Simulation summary

formula  symmetry  method  C13 [GPa]  C33 [GPa]  C44 [GPa]  VRH Poisson's ratio
ScInW2O8  P-3m1  CAM-B3LYP+SOC  12.33  24.39  11.71  0.264